Calculated properties

compound  system  theory  remark  IR intensity per cell with the field normal to the surface [km/mol]
Q³ α-cristobalite SiO2(101) surface (4.9 SiOH nm⁻²)  band of the bend of OH bonded to B (mixed with the B-O stretch of OH bonded to B; one mode per cell) at the reacting site after the step B-O-H* + Hf(NMe2)4 → B-O-Hf(NMe2)3* + HNMe2 (earlier: BCl3 binds at O-H and loses Cl as HCl, then H2O replaces the grafted group's Cl with OH, releasing HCl (twice)), 1.6 nm² supercell  rev-vdW-DF2  not checked against measurements; the product may have lower forms  2.7
adsorbate-free Ru(0001)  band of the O-C stretch of CH3 bonded to O (one mode per cell) at the reacting site before the step OMe* → O* + CH3* (earlier: OMe is adsorbed alone), 1.0 nm² supercell  rev-vdW-DF2  not checked against measurements  50